First-principles data

With r2SCAN+rVV10, we obtain for Al,Ta-codoped polar orthorhombic ZrO₂ (Pca2₁) with 6.25% Al and 6.25% Ta on the cation sites (epitaxial constraint: polar phase (001), biaxial strain +2%, orientation of lowest energy for this phase, 1 SQS, Zr₂₈Al₂Ta₂O₆₄) (remark: not checked against measurements) a ΔE relative to the m-phase film of 47.9 meV per formula unit.

Calculations on La-doped tetragonal (P42/nmc) HfO₂ with La on 12.5% of cation sites and compensating vacancies on 3.12% of O sites (epitaxial constraint: polar phase (111), biaxial strain +2%, orientation of lowest energy for this phase, 1 SQS, Hf₂₈La₄O₆₂) with HSE06 on r2SCAN+rVV10 geometries (remark: the same calculation in r2SCAN+rVV10 missed its lab check; the tetragonal cell is distorted, and is tetragonal only on average) yield a ΔE relative to the m-phase film of -53.3 meV per formula unit.

With r2SCAN, we obtain for tetragonal (P42/nmc) ZrO2 with La on 12.5% of the cation sites and compensating vacancies on 3.12% of the O sites (clamped to the polar phase's (001) plane at -2% biaxial strain, in its own lowest orientation, one quasi-random Zr28La4O62 cell) (remark: the same calculation in r2SCAN+rVV10 missed its lab check) a ΔE relative to the m-phase film of -50.3 meV per formula unit.

Calculations on polar orthorhombic (Pca21) ZrO2 with Mg on 6.25% of the cation sites and compensating vacancies on 3.12% of the O sites (clamped to the polar phase's (111) plane at +2% biaxial strain, in its own lowest orientation, one quasi-random Zr30Mg2O62 cell) with r2SCAN+rVV10 (remark: not checked against measurements; the best-oriented polar phase is strongly distorted) yield a ΔE relative to the m-phase film of -20.5 meV per formula unit.